| crystal | symmetry | method | remark | result |
|---|---|---|---|---|
| Mg2AsN3 | No. 9 | HSE06 | - | magnetization M 0.00 μ_B/atom |
| YFe11Si | Imm2 | r2SCAN | 29% if the elements aren't told apart | area fraction of the dominant facet family in the Wulff shape 22 % |
| Al3Te2S | No. 8 | HSEsol | - | calculated minimum direct band gap 2.03 eV; calculated energy gap including spin-orbit interaction 1.92 eV; crystal density 3.60 g cm⁻³; energy relative to competing phases 28 meV atom⁻¹ |
| Nb2MoCN2 | No. 38 | r2SCAN | - | crystal density 7.80 g cm⁻³; energy relative to competing phases 103 meV atom⁻¹; E_coh 6.79 eV/atom; Fermi-level density of states 0.19 per eV per atom |
| BaY2F8 | C2/m | r2SCAN | - | bulk elastic modulus 89 GPa |
| MgGaAlTe4 | No. 82 | r2SCAN+rVV10 | - | magnetization M 0.00 μ_B/atom |
| CdSnO2(OH)2 | No. 12 | r2SCAN | - | atomic volume 11.2 Å³/atom |
| CaC2-type barium dioxide | - | r2SCAN+rVV10 | - | shear elastic modulus 42 GPa; Young's modulus of elasticity 107 GPa |